DFT results

According to r²SCAN+rVV10, the etch step (*O)3SiF + FNO(g) → (*O)2SiF2 + *ONO (FNO breaking the Si-O back bond) on α-cristobalite SiO2(101) with 4.9 single silanols per nm² (1.63 nm² cell) (remark: not checked against measurements) has a pre-reaction adsorption energy, negative for a bound state of -0.51 eV and a product energy with respect to the separated reactants of 0.17 eV.
According to ωB97M-V//r²SCAN+rVV10, the etch step (*Si)2(*SiBr)SiBr + HBr(g) → (*Si)2SiBr2 + *SiHBr (HBr breaking the Si-Si dimer bond) on Si(100)-(2×1) passivated with one Br per dimer atom (two per dimer) (periodic surface cell, 1.18 nm² in area) (remark: not checked against measurements) has a pre-reaction adsorption energy, negative for a bound state of -0.21 eV and a product energy with respect to the separated reactants of 0.41 eV.